Simulation summary

monoclinic HfO2 (P21/c), interstitial Cu, net spin 1 μB at charge +2 and 0 μB at charge +1 by DD-r2SCAN (remark: such values missed their lab check) => vertical emission energy for radiative capture of an electron by the defect in charge state +2 2.04 eV, vertical photoionization energy for electron emission from charge state +1 5.52 eV